First-principles data

KAlO2 (space group Fd-3m)
functional: DD-r2SCANH
DD-r²SCANH Eg(min. direct) − Eg(fundamental): 0.00 eV

LiZn2V3O8 (space group C2/m), (20-1) surface
functional: HSE06, as a correction to r2SCAN+rVV10
IP (HSE06): 4.60 eV
EA (HSE06, most stable surface): 2.67 eV

Fe3AlSi2 (space group P-3m1), slab: large
functional: r2SCAN meta-GGA
E_ads(H) from r2SCAN: -0.747 eV
adsorption energy of CO calculated with the r²SCAN functional: -2.40 eV
r2SCAN adsorption energy of H relative to that of CO: 1.65 eV

Cu63Sn (space group Fm-3m)
functional: r2SCAN meta-GGA
modulus of rigidity: 53 GPa
elastic modulus: 144 GPa

PbGe7 (space group P-43m)
functional: r2SCAN meta-GGA
compression modulus: 60 GPa

MgCr2Se4 (space group Fd-3m)
functional: r2SCAN meta-GGA
ρ: 4.79 g/cm^3
decomposition energy (negative if stable): -16 meV atom⁻¹
cohesive energy (E_coh): 3.72 eV/atom

Mg8In7SbSe16S4 (space group P3m1)
functional: HSE06+D3
bandgap calculated with spin–orbit coupling (SOC): 0.92 eV
ρ: 4.83 g/cm^3
decomposition energy (negative if stable): 83 meV atom⁻¹

Sr3Bi2Se6 (space group C2/m)
functional: r2SCAN meta-GGA
net spin moment: 0.0 μB per atom